* (-111) facet of monoclinic ZrO2 hydroxylated to 4.5 bridging OH sites per nm², those unreacted O-H bonds that were held in place (3 per cell) around the step O-HfCl3* + H2O → O-HfCl2(OH)* + HCl (earlier: HfCl4 binds at O-H and loses Cl as HCl), 1.3 nm² cell: finite-field PBEsol (remark: not checked against measurements; each bond is taken as a local mode) ΣI_IR of their stretches (before the step, E ∥ surface normal) 38 km/mol
* dissociation of adsorbed Si3H8 into adsorbed SiH3SiHSiH3 and adsorbed H on Ni-terminated δ-Ni2Si(100), axes ordered b < a < c, at a CO precoverage of 5.7 nm⁻², 1.05 nm² cell: rev-vdW-DF2 (remark: this method missed its lab check on clean surfaces' barriers) E_a,app (from the gas-phase reactant) -1.05 eV, change in apparent activation energy relative to the clean surface, both measured from the gas phase 1.96 eV